tetragonal MgTl2ZnF6 (space group P4/mmm, No. 123) | DFT (PBEsol) | static dielectric constant: 18.6
Ba3CaTe4 (space group P2/c) | DFT (PBEsol) | static dielectric constant: 13.8
orthorhombic K2TeI2Br2 (space group Fmmm, No. 69) | DFT (PBEsol) | static dielectric constant: 9.7
hexagonal MgPbSSe (space group P-6m2, No. 187) | DFT (PBEsol) (remark: doubtful) | static dielectric constant: 34.9
orthorhombic ZnGaAlO4 (space group Imma, No. 74) | DFT (PBEsol) | static dielectric constant: 10.0
tetragonal MgBeSe2 (space group I-42d, No. 122) | DFT (PBEsol) | static dielectric constant: 8.1
orthorhombic SrInGaO4 (space group Imma, No. 74) | r2SCAN+D3(BJ)-ATM | static dielectric constant: 11.1
cubic Cd4Se3S (space group P-43m, No. 215) | DFT (PBEsol) (remark: doubtful) | static dielectric constant: 12.4
orthorhombic SrPtH4 (space group Immm, No. 71) | DFT (PBEsol) | static dielectric constant: 12.3
rhombohedral CsRbO (space group R3m, No. 160) | DFT (PBEsol) (remark: doubtful) | static dielectric constant: 9.7
Rb3RhF6 (space group P-3m1) | DFT (PBEsol) | static dielectric constant: 5.5
Hf2ZrSnO8 (space group P-42m) | DFT (PBEsol) | static dielectric constant: 34.5